crystal  symmetry  method  remark  result
AuNa4KSb2  R-3m  SevenNet-0+D3(BJ) (machine-learned potential)  without LO-TO splitting  highest phonon wavenumber at q = 0 (without LO–TO splitting) 185 cm^-1
Mg4YbSrSb4  P2/m  DFT-PBEsol  -  unit-cell parameter b 4.676 Å; c 8.054 Å; crystallographic density D_x 4.949 g/cc; mean distance to the closest neighbouring atom 2.918 Å; conventional-cell β 90.10 deg